Task: estimate the DFT (r2SCAN) result for Ni$_{3}$Si$_{4}$ in No. 12.
Answer: mean formation energy of a set of vacancies 1.45 eV

Task: estimate the r2SCAN+rVV10, without spin-orbit coupling, over all directions result for Tl2Ge2Se5 in C2/c.
Answer: m$_{e}$* 1.04 m₀

Task: estimate the r2SCAN+rVV10 result for ScBiS$_{3}$ in No. 62.
Answer: D$_{calc}$ 5.01 g/cm^3, decomposition energy (negative if stable) 8 meV per atom and cohesive energy (E$_{coh}$) 4.51 eV/atom

Task: estimate the DFT (r2SCAN) result for UZr4N5 in I4/m.
Answer: modulus of rigidity 141 GPa and elastic modulus (E) 351 GPa

Task: estimate the DFT (r2SCAN) result for the (101) surface of Sn3SiO5 in P21.
Answer: ionization energy 5.12 eV

Q: What does r2SCAN+U give for Ni$_{2}$BaF$_{6}$ in No. 162?
A: The bulk modulus is 72 GPa.

Task: estimate the DFT (r2SCAN) result for Ga$_{2}$CuTa in No. 139.
Answer: atomic volume 15.1 Å³ per atom

Q: What does DFT (r2SCAN) give for LaNaSe$_{2}$ in No. 166?
A: The atomic volume is 28.5 Å³ per atom.

Task: estimate the DFT (r2SCAN) result for NdNi2Ge2 in I4/mmm.
Answer: modulus of rigidity 54 GPa and elastic modulus (E) 142 GPa

Q: What does DFT (r2SCAN) give for a (100)-oriented surface of inverse perovskite InTi$_{3}$N?
A: The DFT-r2SCAN adsorption energy of atomic hydrogen is -0.744 eV.

Task: estimate the r2SCAN+U result for VBa$_{2}$O$_{4}$ in No. 14.
Answer: free energy of adsorption ΔG$_{ads}$ of OH -1.36 eV and reaction Gibbs energy ΔG of the OH-to-O step -0.52 eV

Task: estimate the DFT-PBEsol result for the (10-10) surface of Ti6ZnSb in P-6m2.
Answer: surface energy per unit area 1.77 J m⁻²

Task: estimate the hybrid DFT (HSE06) result for Ag2HfTe3 in C2/m.
Answer: computed minimum vertical gap between the valence and conduction bands 1.15 eV and computed SOC-corrected band gap 0.89 eV

Task: estimate the r2SCAN+rVV10 result for Zr$_{4}$BN$_{3}$ in No. 139.
Answer: formation energy per atom -1.73 eV/atom

Q: What does hybrid DFT (HSE06) give for AgZn2O(BO3) in P21/c?
A: The computed minimum vertical gap between the valence and conduction bands is 2.69 eV and the computed SOC-corrected band gap is 2.64 eV.

Q: What does DFT (r2SCAN) give for the (11-20) surface of Hf2AuAl3 in R-3m?
A: The surface energy per unit area is 1.84 J m⁻².

Q: What does a search for surface states (r2SCAN) give for orthorhombic InLaO$_{3}$ in No. 62 (remark: may differ on a face or cut of like energy)?
A: The computed extent of unoccupied surface states into the band gap is 0.59 eV, the computed band gap narrowing due to occupied surface states is 0.17 eV and the computed portion of the bandgap spanned by surface states is 0.76 eV.

Task: estimate the r2SCAN+U result for a (100)-oriented surface of inverse spinel Fe$_{2}$NiO$_{4}$ in No. 74 (on: anion).
Answer: ΔE_H* (anion site) -1.89 eV

Task: estimate the r2SCAN+rVV10 result for AuY in No. 63.
Answer: bulk modulus 93 GPa

Task: estimate the DFT (r2SCAN) result for RuCoLaGe$_{2}$ in No. 119.
Answer: D$_{calc}$ 8.21 g/cm^3, decomposition energy (negative if stable) 27 meV per atom, cohesive energy (E$_{coh}$) 5.15 eV/atom and D(E$_{F}$) 0.57 per eV per atom

Q: What does DFT (r2SCAN) give for Ag2MgSiS4 in Pc (remark: no self-trapped carrier was found)?
A: The hole self-trapping energy is 0.00 eV.

Q: What does r2SCAN+rVV10 give for RhLi in No. 187?
A: The D$_{calc}$ is 7.02 g/cm^3, the decomposition energy (negative if stable) is -2 meV per atom, the cohesive energy (E$_{coh}$) is 3.85 eV/atom and the D(E$_{F}$) is 0.53 per eV per atom.

Q: What does DFT (r2SCAN) give for TaSe in No. 187?
A: The formation energy per atom is -0.33 eV/atom.

Q: What does DFT (r2SCAN) give for Al$_{6}$MoTi in No. 123?
A: The atomic volume is 15.1 Å³ per atom.